DFT results

Si(NHSiH3)(OH)2-NHSiH3 + N(CH3)4⁺/OH⁻ reaction in water (Si–N cleavage, silicon nitride cluster model), 1 M pre-complexed etchant, +3 explicit H2O, associative route by ωB97M-V/C-PCM//B3LYP-D4 (remark: this method missed its lab check; the change with temperature is unreliable; ωB97M-V's Si-N barriers are far below those from measured etch rates) -> common logarithm of the transition-state theory (TST) rate per bond per second with 1 molar pre-associated etchant at 80 °C 3.8
Ge-Si bond breaking by HF(aq) plus H3O⁺(aq) in SiGe modeled as a GeH3-SiH3 cluster, extra explicit H2O: 3, etchant: 1 mol/L, preassociated, pathway: direct, no adduct by r²SCAN-D4/SMD//B3LYP-D4 (remark: this method missed its lab check; the change with temperature is unreliable; ωB97M-V's barriers for Ge and SiGe are far above those from measured etch rates) -> common logarithm of the transition-state theory (TST) rate per bond per second with 1 molar pre-associated etchant at 80 °C -15.4
aqueous-phase HF2⁻ attack cleaving the Ti–N linkage of the TiF3-NH2 cluster representing an oxidized titanium nitride surface, 1 M etchant, 3 more waters treated explicitly, bond from the metal to the incoming group forms first by r²SCAN-D4/SMD//B3LYP-D4 (remark: this method missed its lab check; the change with temperature is unreliable; another path, with a much lower barrier, may be taken instead; the metal has fewer neighbors than in many solids, so may react far more easily than its film; the metal may hold too few waters; ωB97M-V's barriers on metals are below measured ones) -> log10 of the reaction rate per bond in 1/s from the Eyring equation at 80 °C with 1 M etchant 6.0
the aqueous cleavage of the Ti-O bond of Ti(OH)F2-OTi(OH)3 (a cluster model of TiO2) by H3PO4, 3 further explicit waters, etchant at 1 mol/L, a path on which the metal first binds the new group by PBE0-D3(BJ)/SMD//B3LYP-D4 (remark: this method missed its lab check; the change with temperature is unreliable; the metal has fewer neighbors than in many solids, so may react far more easily than its film; the metal may hold too few waters; ωB97M-V's barriers on metals are below measured ones; forms with a further bridge, which can be much lower, were left out) -> log10 of the reaction rate per bond in 1/s from the Eyring equation at 80 °C with 1 M etchant 5.0, log10 of the reaction rate per bond in 1/s from the Eyring equation at 160 °C with 1 M etchant 6.4
F⁻-induced Si–Ge bond scission in the SiGe model cluster Si(OH)3-Ge(SiH3)3 in water, associative pathway, 3 additional explicit waters, etchant concentration 1 mol/L by r²SCAN-D4/SMD//B3LYP-D4 (remark: this method missed its lab check; the change with temperature is unreliable; ωB97M-V's barriers for Ge and SiGe are far above those from measured etch rates) -> log10 of the reaction rate per bond in 1/s from the Eyring equation at 80 °C with 1 M etchant 5.7
wet chemical oxidation of the Si-Si bond in silicon (cluster model SiH2(SiH3)-SiH3) by aqueous HO2⁻, explicit solvation by 2 extra waters, 1 molar etchant, oxidation in more than one elementary step by LC-ωPBE-D3(BJ)/SMD//B3LYP-D4 (remark: this method missed its lab check; the change with temperature is unreliable) -> log10 of the reaction rate per bond in 1/s from the Eyring equation at 80 °C with 1 M etchant -1.4
aqueous acidic Si–N hydrolysis in a silicon nitride cluster model (ring Si(NH2)2NH(SiH2NH)3, site Si(NH2)2-NH, acid H3O⁺), associative pathway, 3 additional explicit waters, etchant concentration 1 mol/L by PBE0-D3(BJ)/SMD//B3LYP-D4 (remark: this method missed its lab check; the change with temperature is unreliable; probably overstates the barrier, as another protonated group would leave first; ωB97M-V's Si-N barriers are far below those from measured etch rates) -> log10 of the reaction rate per bond in 1/s from the Eyring equation at 80 °C with 1 M etchant 2.8, log10 of the reaction rate per bond in 1/s from the Eyring equation at 160 °C with 1 M etchant 4.6
Si(CH2Cl)(CH3)2-OSiH3 cluster (model of a silylated oxide or low-k film) undergoing Si-O bond scission by H3O⁺ acid hydrolysis in water, adduct-free direct pathway, 1 M etchant, 3 added explicit waters by ωB97M-V/C-PCM//B3LYP-D4 (remark: this method missed its lab check; the change with temperature is unreliable; probably too high, as the hydronium must stay beside the bond) -> log10 of the reaction rate per bond in 1/s from the Eyring equation at 80 °C with 1 M etchant -3.6, log10 of the reaction rate per bond in 1/s from the Eyring equation at 160 °C with 1 M etchant -2.0
NH2O⁻ attack on the germanium model cluster GeH(GeH3)2-H in water with cleavage of the Ge–H bond, associative pathway, 3 additional explicit waters, etchant concentration 1 mol/L by ωB97M-V/C-PCM//B3LYP-D4 (remark: this method missed its lab check; the change with temperature is unreliable; ωB97M-V's barriers for Ge and SiGe are far above those from measured etch rates) -> log10 of the reaction rate per bond in 1/s from the Eyring equation at 80 °C with 1 M etchant -5.5
aqueous oxidation of the Si-Si bond of Si(OH)3-SiH2CH3 (a cluster model of carbon-doped silicon) by HO2⁻, explicit solvation by 3 extra waters, 1 molar etchant, oxidation in more than one elementary step by PBE0-D3(BJ)/SMD//B3LYP-D4 (remark: this method missed its lab check; the change with temperature is unreliable) -> log10 of the reaction rate per bond in 1/s from the Eyring equation at 80 °C with 1 M etchant 5.7
hydrolytic cleavage of the vanadium–oxygen bond of the V2O5 model compound VO(OH)2-OVO(OH)2 by H3O⁺ in aqueous acid, 1 M etchant, +3 explicit H2O, hydrolytic cleavage by r²SCAN-D4/SMD//B3LYP-D4 (remark: this method missed its lab check; the metal has fewer neighbors than in many solids, so may react far more easily than its film; the metal may hold too few waters; ωB97M-V's barriers on metals are below measured ones; forms with a further bridge, which can be much lower, were left out) -> log10 of the reaction rate per bond in 1/s from the Eyring equation at 25 °C with 1 M etchant -0.6
aqueous oxidation of the Si-H bond of Si-H on the dimer of a nine-atom cage cut from Si(100) and capped with H (a cluster model of silicon) by peracetic acid with HF, 3 additional explicit water molecules, 1 M preassociated etchant, single-step oxidation by ωB97M-V/C-PCM//B3LYP-D4 (remark: this method missed its lab check; the change with temperature is unreliable) -> common logarithm of the transition-state theory (TST) rate per bond per second with 1 molar pre-associated etchant at 80 °C -9.6
aqueous cleavage of the Ge-O bond of Ge(GeH3)3-OGeH3 (a cluster model of germanium's native oxide) by F⁻, associative pathway, 3 additional explicit waters, etchant concentration 1 mol/L by PBE0-D3(BJ)/SMD//B3LYP-D4 (remark: this method missed its lab check; the change with temperature is unreliable; rough, as its top isn't a saddle) -> log10 of the reaction rate per bond in 1/s from the Eyring equation at 80 °C with 1 M etchant -1.3
aqueous Si-O scission with H3PO4 as the etching species (Si(OH)2F-OSiH3 cluster for SiO2), associative pathway, 6 additional explicit waters, etchant concentration 1 mol/L by ωB97M-V/C-PCM//B3LYP-D4 (remark: this method missed its lab check; the change with temperature is unreliable) -> log10 of the reaction rate per bond in 1/s from the Eyring equation at 80 °C with 1 M etchant 0.4, log10 of the reaction rate per bond in 1/s from the Eyring equation at 160 °C with 1 M etchant 0.6
aqueous Si(SiH3)3–F + H2O reaction (Si–F cleavage, cluster model of Si following a halogen etch), no further explicit waters, etchant at 1 mol/L, direct path with no adduct by r²SCAN-D4/SMD//B3LYP-D4 (remark: this method missed its lab check; the change with temperature is unreliable) -> log10 of the Eyring rate constant per bond (s⁻¹) in pure water at 80 °C -6.7, log10 of the Eyring rate constant per bond (s⁻¹) in pure water at 160 °C -3.9
aqueous-phase acidic hydrolysis of the silicon–nitrogen bond by H3O⁺ in silicon nitride modeled as the SiF3-NHSiH3 cluster, associative pathway, 6 additional explicit waters, etchant concentration 1 mol/L by LC-ωPBE-D3(BJ)/SMD//B3LYP-D4 (remark: this method missed its lab check; the change with temperature is unreliable; ωB97M-V's Si-N barriers are far below those from measured etch rates) -> log10 of the reaction rate per bond in 1/s from the Eyring equation at 80 °C with 1 M etchant 5.5, log10 of the reaction rate per bond in 1/s from the Eyring equation at 160 °C with 1 M etchant 5.1
Si–N bond cleavage by aqueous H2PO4⁻ in the silicon nitride cluster model Si(NH2)F2-NHSiH3, associative pathway, 3 additional explicit waters, etchant concentration 1 mol/L by PBE0-D3(BJ)/SMD//B3LYP-D4 (remark: this method missed its lab check; the change with temperature is unreliable; probably overstates the barrier, as another protonated group would leave first; ωB97M-V's Si-N barriers are far below those from measured etch rates) -> log10 of the reaction rate per bond in 1/s from the Eyring equation at 80 °C with 1 M etchant 6.2, log10 of the reaction rate per bond in 1/s from the Eyring equation at 160 °C with 1 M etchant 5.9
aqueous cleavage of the Sn-O bond of Sn(OH)3-OSn(OH)2CH3 (a cluster model of a tin-oxo resist) by F⁻, 1 M etchant, 3 more waters treated explicitly, bond from the metal to the incoming group forms first by r²SCAN-D4/SMD//B3LYP-D4 (remark: this method missed its lab check; the change with temperature is unreliable; the metal has fewer neighbors than in many solids, so may react far more easily than its film; the metal may hold too few waters; ωB97M-V's barriers on metals are below measured ones; forms with a further bridge, which can be much lower, were left out) -> log10 of the reaction rate per bond in 1/s from the Eyring equation at 80 °C with 1 M etchant 6.6
aqueous H2O2 + HCl oxidation of the Si–H bond of SiF3-H, 3 more explicit waters, c(etchant) = 1 mol/L, etchant preassembled, oxidation in multiple steps by LC-ωPBE-D3(BJ)/SMD//B3LYP-D4 (remark: this method missed its lab check; the change with temperature is unreliable) -> common logarithm of the transition-state theory (TST) rate per bond per second with 1 molar pre-associated etchant at 80 °C -5.1
oxidation of the Si–Ge bond in SiH3-GeH3 (a cluster model of SiGe) by aqueous H2O2 in the presence of HCl, 3 additional explicit water molecules, 1 M preassociated etchant, single-step oxidation by r²SCAN-D4/SMD//B3LYP-D4 (remark: this method missed its lab check; the change with temperature is unreliable; ωB97M-V's barriers for Ge and SiGe are far above those from measured etch rates) -> common logarithm of the transition-state theory (TST) rate per bond per second with 1 molar pre-associated etchant at 80 °C -2.9
Si(OH)3-NH2 + H3PO4 reaction in water (Si–N bond breaking, silicon nitride cluster model), no explicit water beyond the model, etchant concentration 1 mol·L⁻¹, associative mechanism by PBE0-D3(BJ)/SMD//B3LYP-D4 (remark: this method missed its lab check; the change with temperature is unreliable; ωB97M-V's Si-N barriers are far below those from measured etch rates) -> log10 of the reaction rate per bond in 1/s from the Eyring equation at 80 °C with 1 M etchant 9.5, log10 of the reaction rate per bond in 1/s from the Eyring equation at 160 °C with 1 M etchant 10.5
the aqueous oxidation of the Si-Ge bond of SiH(OH)2-GeH3 (a cluster model of SiGe) by H2SO5, 3 further explicit waters, etchant at 1 mol/L, its parts already together, multistep oxidation by PBE0-D3(BJ)/SMD//B3LYP-D4 (remark: this method missed its lab check; the change with temperature is unreliable; ωB97M-V's barriers for Ge and SiGe are far above those from measured etch rates) -> common logarithm of the transition-state theory (TST) rate per bond per second with 1 molar pre-associated etchant at 80 °C 2.3, common logarithm of the transition-state theory (TST) rate per bond per second with 1 molar pre-associated etchant at 130 °C 2.6
Si–N bond cleavage by aqueous H2PO4⁻ in the silicon nitride cluster model Si(NH2)2(OH)-N(SiH3)2, associative pathway, 3 additional explicit waters, etchant concentration 1 mol/L by LC-ωPBE-D3(BJ)/SMD//B3LYP-D4 (remark: this method missed its lab check; the change with temperature is unreliable; ωB97M-V's Si-N barriers are far below those from measured etch rates) -> log10 of the reaction rate per bond in 1/s from the Eyring equation at 80 °C with 1 M etchant 7.0, log10 of the reaction rate per bond in 1/s from the Eyring equation at 160 °C with 1 M etchant 6.1
wet-etch step in which aqueous HF2⁻ breaks the Sn-O bond of the SnO2 cluster model Sn(OH)3-OSn(OH)3, 1 M etchant, 2 more waters treated explicitly, bond from the metal to the incoming group forms first by PBE0-D3(BJ)/SMD//B3LYP-D4 (remark: this method missed its lab check; the change with temperature is unreliable; the metal has fewer neighbors than in many solids, so may react far more easily than its film; the metal may hold too few waters; ωB97M-V's barriers on metals are below measured ones; forms with a further bridge, which can be much lower, were left out) -> log10 of the reaction rate per bond in 1/s from the Eyring equation at 80 °C with 1 M etchant 5.2
Si–H bond cleavage in the silicon cluster model Si(SiH3)2F-H by NH2O⁻ in aqueous solution, associative pathway, 3 additional explicit waters, etchant concentration 1 mol/L by ωB97M-V/C-PCM//B3LYP-D4 (remark: this method missed its lab check; the change with temperature is unreliable) -> log10 of the reaction rate per bond in 1/s from the Eyring equation at 80 °C with 1 M etchant 1.1
Ge-H bond breaking of GeH2(GeH3)-H, modeling germanium, by water with the help of H3PO4 in aqueous medium, adduct-free direct pathway, 1 M etchant, 3 added explicit waters by PBE0-D3(BJ)/SMD//B3LYP-D4 (remark: this method missed its lab check; the change with temperature is unreliable; ωB97M-V's barriers for Ge and SiGe are far above those from measured etch rates) -> log10 of the reaction rate per bond in 1/s from the Eyring equation at 80 °C with 1 M etchant -10.3, log10 of the reaction rate per bond in 1/s from the Eyring equation at 160 °C with 1 M etchant -7.7
Ge(OH)3-SiH3 + NH4⁺/F⁻ (aqueous Ge–Si cleavage, SiGe cluster model), 1 M pre-complexed etchant, +3 explicit H2O, associative route by r²SCAN-D4/SMD//B3LYP-D4 (remark: this method missed its lab check; the change with temperature is unreliable; ωB97M-V's barriers for Ge and SiGe are far above those from measured etch rates) -> common logarithm of the transition-state theory (TST) rate per bond per second with 1 molar pre-associated etchant at 80 °C -10.2
splitting of Si(OH)3-GeH3 (model cluster for SiGe) at its Si–Ge bond by the HF2⁻ anion together with the NH4⁺ cation in aqueous medium, 1 M pre-complexed etchant, +3 explicit H2O, associative route by ωB97M-V/C-PCM//B3LYP-D4 (remark: this method missed its lab check; the change with temperature is unreliable; ωB97M-V's barriers for Ge and SiGe are far above those from measured etch rates) -> common logarithm of the transition-state theory (TST) rate per bond per second with 1 molar pre-associated etchant at 80 °C 3.9
the aqueous cleavage of the Si-N bond of Si(NH2)2(OH)-NH2 (a cluster model of silicon nitride) by water (helped by NH3), 3 further explicit waters, etchant at 1 mol/L, direct path with no adduct by PBE0-D3(BJ)/SMD//B3LYP-D4 (remark: this method missed its lab check; the change with temperature is unreliable; ωB97M-V's Si-N barriers are far below those from measured etch rates) -> log10 of the reaction rate per bond in 1/s from the Eyring equation at 80 °C with 1 M etchant 3.2
aqueous cleavage of the Si-N bond of the silicon-rich nitride cluster model Si(SiH3)3-NHSiH3 by HF2⁻, associative pathway, 3 additional explicit waters, etchant concentration 1 mol/L by r²SCAN-D4/SMD//B3LYP-D4 (remark: this method missed its lab check; the change with temperature is unreliable; ωB97M-V's Si-N barriers are far below those from measured etch rates) -> log10 of the reaction rate per bond in 1/s from the Eyring equation at 80 °C with 1 M etchant 4.7
the aqueous cleavage of the Si-Ge bond of Si(OH)2F-GeH3 (a cluster model of SiGe) by F⁻, 3 further explicit waters, etchant at 1 mol/L, associative path by LC-ωPBE-D3(BJ)/SMD//B3LYP-D4 (remark: this method missed its lab check; the change with temperature is unreliable; ωB97M-V's barriers for Ge and SiGe are far above those from measured etch rates) -> log10 of the reaction rate per bond in 1/s from the Eyring equation at 80 °C with 1 M etchant 2.4
aqueous hydrolysis of the germanium model compound Ge(GeH3)(OH)2-GeH3 at the Ge-Ge bond, with 1 more explicit water, in pure H2O, direct path bypassing any adduct by ωB97M-V/C-PCM//B3LYP-D4 (remark: this method missed its lab check; the change with temperature is unreliable; ωB97M-V's barriers for Ge and SiGe are far above those from measured etch rates) -> log10 of the Eyring rate constant per bond (s⁻¹) in pure water at 80 °C -10.9, log10 of the Eyring rate constant per bond (s⁻¹) in pure water at 160 °C -7.8